DFT results

monoclinic ZrO₂, La replacing Zr (La_{Zr}), spin magnetic moments of 3 and 2 μB in charge states +2 and +1, respectively | DFT-HSE06 (remark: the same atoms are lower as another defect; the host also self-traps holes; from an extrapolated curve; such barriers missed their lab check, and real ones can be far lower) | classical barrier to hole trapping by the defect in charge state +1, from configuration-coordinate curves 0.14 eV | Marcus barrier for valence-band hole capture by the +1 charge state 0.16 eV